Simulation summary

Cu3TiTe2 [R-3m] was studied in HSE06+D3, where its net spin moment equals 0.13 μB/atom.
GdMgAu [P6̄2m] was studied in PBE, where its net spin moment equals 0.00 μB/atom.